formula  system  theory  remark  E_t − E_v (+1/-1), a-InGaZn4O7 [eV]  separation between the amorphous InGaZn4O7 conduction-band edge and the +1/-1 trap level, E_C − E_t [eV]  E_t − E_v (+1/-1), a-Al2O3 [eV]  separation between the amorphous Al2O3 conduction-band edge and the +1/-1 trap level, E_C − E_t [eV]
N_O defect near the interface between amorphous Al2O3 and the amorphous InGaZn4O7 beneath it  3-coordinated site (all Al) in amorphous Al2O3, 5.2 Å away from interface 1  HSE  one site in one model; this method missed its lab check  2.08  0.40  2.22  3.21